* orthorhombic BaAg2AlSe4 (space group I222, orthorhombic): PBEsol+D3(BJ) DOS near EF (about ±0.2 eV) 0.367 states/eV per atom
* cubic AgAl7 (space group Fm-3m, cubic), Pd incorporated on the Ag sublattice (Pd_Ag), 1 in 4: rVV10 DOS near EF (about ±0.4 eV) 0.392 states/eV per atom
* orthorhombic Sc6Ir5Pt (space group Cmmm, orthorhombic), neutral Sc antisite on the Ir site (Sc_Ir) (site 3 of 3), 36-atom cell: r2SCAN+D3(BJ)+SOC DOS near EF (about ±0.4 eV) 0.438 states/eV per atom
* orthorhombic LuAlSi (space group Cmcm, orthorhombic): PBEsol DOS near EF (about ±0.2 eV) 0.286 states/eV per atom
* tetragonal La2Pd4AgSi3 (space group P-4m2, tetragonal), Al incorporated on the Si sublattice (Al_Si) (4-fold site), 1 in 12: PBEsol DOS near EF (about ±0.4 eV) 0.597 states/eV per atom
* Mn2Co2SiGe (space group P-6m2), (11-20) surface, 6.0 Å film: HSE06 (remark: doubtful: the k-mesh, or the interpolation on it, may be too coarse) E_vac − EF 4.48 eV
* monoclinic SrCuMnTe3(001) slab (space group P21/m, monoclinic), 9.0 Å film: HISS E_vac − EF 5.58 eV
* K2TeI4 (space group I4/mmm): PBEsol formation energy -1.04 eV/atom
* CuCdGaS3 (space group Cm): LDA theoretical HOMO-LUMO gap 0.132 eV
* Zr3AlC2 MAX phase (space group P63/mmc, hexagonal), Ta incorporated on the Zr sublattice (Ta_Zr) (3-fold site), 1 in 24: r²SCAN a-axis length 3.329 angstrom, unit cell dimension c 19.82 angstrom, mean distance between the dopant and its 3 nearest neighbours 2.148 angstrom, relative change in volume per atom -0.926 %
* Au2Al, film with its surfaces parallel to the (110) planes, about 10 Å thick, with Cu for the outermost Au: PBEsol DOS near EF (about ±0.2 eV) 0.270 states/eV per atom
* MgLa3Pt2AuIn2 (space group Amm2), (010) surface, 13.2 Å film: HSE06 (remark: doubtful: it includes the strain energy of another functional's geometry) specific surface energy 1.04 J/m^2
* orthorhombic LaPt3Al2 (space group Cmcm, orthorhombic), neutral native La interstitial (La_i), 24-atom cell: optB88-vdW DOS near EF (about ±0.4 eV) 0.442 states/eV per atom
* tetragonal ScFeC2 (space group P4/nmm, tetragonal): PBEsol DOS near EF (about ±0.2 eV) 0.469 states/eV per atom, spin polarisation of the electronic states near the Fermi level -37.38 %, highest spin moment of any atom 0.816 μB
* tetragonal TiMoVO6(100) slab (space group P42nm, tetragonal), 7.0 Å film: r²SCAN specific surface energy 0.76 J/m^2
* orthorhombic ZrNiIr (space group Imma, orthorhombic): LDA (remark: doubtful: it includes the strain energy of another functional's geometry) ZrNi2–ZrIr2 mixing energy (Fd-3m endmembers as reference) -91.19 meV per atom